crystal & space group & system & theory & result \\
\hline
In₂S₃ & R3̄c, #167 & antimony incorporated on the sulfur sublattice (Sb_{S}), 1 in 24 & HSE & substitution energy 2.72 eV \\
Ga₃Al₅P₈ & Amm2, #38 & - & DD-r²SCANH & calculated widest gap in the density of states around E_F 2.472 eV; calculated highest occupied to lowest unoccupied eigenvalue gap 2.472 eV \\